With GGA-PBEsol, we obtain for neutral antisite Fe on the Gd sublattice (Fe_Gd) in GdFe2 (Fd-3m, #227) (24-atom cell, Fe-rich) an energy of formation of 0.99 eV.

With r2SCAN+D3(BJ)-ATM, we obtain for neutral antisite vanadium on the I sublattice (next to 1 Cd and 2 V) in a sheet of VCdI4 (36-atom cell, from the pure elements) (remark: doubtful: it includes the strain energy of another functional's geometry) an energy of formation of 5.29 eV.

With HSE, we obtain for a neutral missing Ba atom (v_Ba) in Ba2Pt6GaGe (R-3m, #166) (30-atom cell, from the pure elements) (remark: doubtful: it includes the strain energy of another functional's geometry) an energy of formation of 4.02 eV.

With rVV10, we obtain for a neutral Se-on-S antisite (site 3 of 5) in Ga8Se3S5 (P3m1) (48-atom cell, from the pure elements) an energy of formation of 0.36 eV.

With modified Tersoff (force field), we obtain for a neutral Si vacancy (v_Si) (site 3 of 9) in Si (silicon) (P21/m, #11) (36-atom cell, from the pure elements) (remark: doubtful: the cell, or its vacuum, may be too small for this result) an energy of formation of 3.58 eV.

With GGA-PBEsol, we obtain for a neutral native Zr interstitial (Zr_i) in Zr3V2Ge3 (P63/mcm, #193) (32-atom cell, from the pure elements) an energy of formation of 3.39 eV.

With GGA-PBEsol, we obtain for a neutral missing Sb atom (v_Sb) in BaOs4Sb12 skutterudite (34-atom cell, from the pure elements) an energy of formation of 2.97 eV.

Calculations on neutral antisite Si on the Mn sublattice (Si_Mn) (site 1 of 2) in Mn4AuSiC2 (P-6m2, #187) (32-atom cell, from the pure elements) with GGA-PBEsol yield an energy of formation of 2.55 eV.

Calculations on neutral Al in an interstitial position (Al_i) in Cd2SnO4 (cadmium stannate) (Pbam, #55) (28-atom cell, from the pure elements) with HSE (remark: doubtful: it includes the strain energy of another functional's geometry) yield an energy of formation of 1.65 eV.

With HSE, we obtain for a neutral missing Ni atom (v_Ni) (site 1 of 3) in CoPtNi3Al3 (Pm, #6) (24-atom cell, from the pure elements) (remark: doubtful: it includes the strain energy of another functional's geometry) an energy of formation of 1.09 eV.

Calculations on neutral antisite Pd on the Al sublattice (Pd_Al) (13-fold site) in LaRuPd2Al4 (R-3m, #166) (32-atom cell, from the pure elements) with GGA-PBEsol yield an energy of formation of 1.24 eV.

With r²SCAN, we obtain for a neutral Al vacancy (next to 4 P) in Ga3Al3P4As2 (P-4m2) (24-atom cell, from the pure elements) an energy of formation of 5.37 eV.

Calculations on a neutral missing H atom (v_H) in ScHCl (R-3m, #166) (24-atom cell, from the pure elements) with vdW-DF3-opt2 (remark: doubtful: it includes the strain energy of another functional's geometry) yield an energy of formation of 1.10 eV.

Calculations on a neutral missing C atom (v_C) (4-fold site) in WSiC2 (R3m, #160) (28-atom cell, from the pure elements) with r²SCAN yield an energy of formation of 0.23 eV.

Calculations on a neutral Ga vacancy (next to 1 Ga, 2 S and 1 Se) in a sheet of Ga2SeS (32-atom cell, from the pure elements) with r²SCAN yield an energy of formation of 3.06 eV.

Calculations on a neutral missing O atom (v_O) in Ba2TlNbO6 (R-3, #148) (30-atom cell, from the pure elements) with r²SCAN yield an energy of formation of 2.39 eV.

With TM, we obtain for a neutral missing Ga atom (v_Ga) (site 1 of 6) in ordered In0.125Ga0.75Al0.125Sb (P1, #1) (32-atom cell, from the pure elements) (remark: doubtful: it includes the strain energy of another functional's geometry) an energy of formation of 1.86 eV.

With GGA-PBEsol, we obtain for neutral Cu in an interstitial position (Cu_i) in In4Ga3N7 (R3m, #160) (42-atom cell, from the pure elements) an energy of formation of 2.95 eV.

With PBEsol+D3, we obtain for a neutral missing K atom (v_K) in RbKMgH4 (I4mm, #107) (63-atom cell, from the pure elements) (remark: doubtful: it includes the strain energy of another functional's geometry) an energy of formation of 3.50 eV.

Calculations on a neutral missing In atom (v_In) (12-fold site) in Rh2In5 (C2/m, #12) (28-atom cell, Rh-rich) with r²SCAN yield an energy of formation of 0.29 eV.

Calculations on a neutral missing Te atom (Va_Te) in V3Te2 (I4/mmm, #139) (25-atom cell, Te-rich) with r²SCAN (remark: doubtful: it includes the strain energy of another functional's geometry) yield an energy of formation of 0.82 eV.

Calculations on a neutral Cu interstitial in BeZnSe2 (Cm) (32-atom cell, from the pure elements) with SevenNet-l3i5+D3(BJ) (machine-learned potential) yield an energy of formation of 1.31 eV.

Calculations on a neutral missing Ag atom (v_Ag) in Ca5Ag (C2/m, #12) (36-atom cell, Ca-rich) with r2SCAN+SOC (remark: doubtful: it includes the strain energy of another functional's geometry) yield an energy of formation of 0.39 eV.

Calculations on a neutral Zn-on-Zr antisite in Zr3PtNi2Zn3 (P31m) (27-atom cell, from the pure elements) with MACE-MPA-0 (machine-learned potential) yield an energy of formation of 1.47 eV.